DFT results

NiPt(111) surface (space group Fd-3m) by PET-MAD -> adsorption energy of intact H2O from a machine-learned potential, with geometries optimized by the same potential -0.65 eV